Simulation summary

Within B3LYP-D4/C-PCM with 12 explicit outer waters, [ScF2(H2O)4]+ (solvent: water) (octahedral, S = 0) is found to have an average Sc–F bond length of 1.968 Å, an average Sc–O_w bond distance of 2.177 Å, a number of H-bonds donated to outer-shell waters of 8 and a number of H-bonds accepted by the solute from the outer waters of 4.
[ScF(H2O)5]2+ (solvent: water) (octahedral, S = 0) was studied in B3LYP-D4/C-PCM with 12 explicit outer waters, where its average Sc–F bond length equals 1.911 Å, its average Sc–O_w bond distance equals 2.169 Å, its number of H-bonds donated to outer-shell waters equals 9 and its number of H-bonds accepted by the solute from the outer waters equals 1.